| compound | symmetry | system | theory | remark | result |
|---|---|---|---|---|---|
| monoclinic ZrO2 | P21/c | C on O's site next to La on Zr's site, charge -1, at a 4-fold site of O, C1 symmetry, local vibrational mode: the only one, an asymmetric Zr-C-Zr stretch | DFT (r2SCAN) | its lab check passed, but had no case like this | harmonic isotope shift ν(¹³C) − ν(¹²C) for substitution of the defect C atom -26.9 cm⁻¹ |
| zinc-blende AlAs | F-43m | C on As's site next to Si on Al's site, charge 0, C3v symmetry, local vibrational mode: the highest of 5 found about its light atoms, mainly a stretch of Si-C | DFT (r2SCAN) | further local modes may be missing | Δω_harm (²⁸Si→³⁰Si at defect Si) -3.2 cm⁻¹; harmonic isotope shift ν(¹³C) − ν(¹²C) for substitution of the defect C atom -20.7 cm⁻¹ |
| α-Al2O3 | - | lanthanum–carbon defect pair (LaAl–CAl), charge +1, C1 symmetry, local vibrational mode: the 2nd highest of 3 | DFT (r2SCAN) | its lab check passed, but had no case like this | harmonic isotope shift ν(¹³C) − ν(¹²C) for substitution of the defect C atom -40.8 cm⁻¹ |